We ran r²SCAN on missing N atom near the interface of a SiO₂ film on GaN(1-100) (6.2 Å into the GaN from interface 1, at a site bonded to 4 Ga, Fermi level at the VBM of GaN, against N2 molecules) (remark: one site in one model; not checked against measurements) and found that its formation energy (q = +3) is 2.06 eV, its formation energy (q = +2) is 1.96 eV, its formation energy (q = +1) is 1.85 eV, its formation energy (q = 0) is 4.12 eV and its formation energy (q = -1) is 6.62 eV.